First-principles data

Calculations on GaN (+0.5% (0001) biaxial strain) with GFN1-xTB (tight binding) yield an E_strain of 0.435 meV per atom and a half-trace of the in-plane stress tensor (compression negative) of 1.070 GPa. With DFT-LDA, we obtain for In5P2As3 (space group Imm2) (-0.75% biaxial strain in the (010) plane) an E_strain of 1.125 meV per atom and a half-trace of the in-plane stress tensor (compression negative) of -0.915 GPa. With DFT (PBE), we obtain for Sn₂GeSe₃ (space group P3̄m1, No. 164) (-2.25% (0001) biaxial strain) an E_strain of 7.221 meV per atom and a half-trace of the in-plane stress tensor (compression negative) of -1.958 GPa. Calculations on In3GaSe4 (space group I-42m) (+1.5% uniaxial strain along [001]) with r2SCAN meta-GGA yield an E_strain of 1.257 meV per atom and a stress along the uniaxial loading direction (positive for tension) of 1.018 GPa. With PET-MAD-S 1.6 (machine-learned potential), we obtain for layered alpha-LiAlO₂ (-1.2% (0001) biaxial strain) an E_strain of 3.718 meV per atom and a half-trace of the in-plane stress tensor (compression negative) of -6.395 GPa. Calculations on stannite Ag₂ZnSnS₄ (+1.5% (110) biaxial strain) with PET-MAD-S 1.6 (machine-learned potential) yield an E_strain of 3.302 meV per atom and a half-trace of the in-plane stress tensor (compression negative) of 1.516 GPa. With r2SCAN meta-GGA, we obtain for Zn₂InAlO₅ (space group P6₃/mmc, No. 194) ((0001) in-plane biaxial strain of +2%, no out-of-plane cell relaxation) an E_strain of 10.60 meV per atom and a half-trace of the in-plane stress tensor (compression negative) of 7.141 GPa. With PET-OMat-S (machine-learned potential), we obtain for HfTi₂N₃ (space group Immm, No. 71) (uniaxially strained by +2.4% along [100]) an E_strain of 6.409 meV per atom and a stress along the uniaxial loading direction (positive for tension) of 8.288 GPa. With r2SCAN meta-GGA, we obtain for GaAlN₂ (space group P3m1, No. 156) (-2% (0001) biaxial strain) an E_strain of 13.85 meV per atom and a half-trace of the in-plane stress tensor (compression negative) of -10.23 GPa. Calculations on 3R-MoS₂ (uniaxially strained by -1% along [0001]) with DFT-LDA yield an E_strain of 0.331 meV per atom and a stress along the uniaxial loading direction (positive for tension) of -0.649 GPa. With PET-OMat-S (machine-learned potential), we obtain for Sc₆NiTe₂ (space group P6̄2m, No. 189) (uniaxially strained by -0.8% along [112̄0]) an E_strain of 0.387 meV per atom and a stress along the uniaxial loading direction (positive for tension) of -0.697 GPa. Calculations on FeCoSi₄ (space group R3̄m, No. 166) (-1.2% (0001) biaxial strain) with MACE-MPA-0 (machine-learned potential) yield an E_strain of 3.295 meV per atom and a half-trace of the in-plane stress tensor (compression negative) of -3.358 GPa. Calculations on a sheet of CdTeMoO6 (-3% uniaxial strain in its plane, at right angles to a shortest lattice vector) with PET-OMat-S (machine-learned potential) yield an E_strain of 0.402 meV per atom and a σ_2D (uniaxial, tensile positive) of -1.099 N/m. Calculations on In₂Ga₃AlSb₆ (space group Cm, No. 8) (+1.2% [010]/[100] shear strain) with DFT (PBE) yield an E_strain of 0.327 meV per atom and a τ of 0.281 GPa. Calculations on BiMn2SbO6 (space group R3) (+2.25% biaxial strain in the (0001) plane) with DFT (PBEsol) (remark: doubtful) yield an E_strain of 9.967 meV per atom. Calculations on 1T-HfSe2 (space group P-3m1) (-1.5% uniaxial strain along [11-20], other dimensions held) with PET-OMat-S+D3(BJ) (machine-learned potential) yield an E_strain of 2.044 meV per atom and a stress along the uniaxial loading direction (positive for tension) of -1.828 GPa.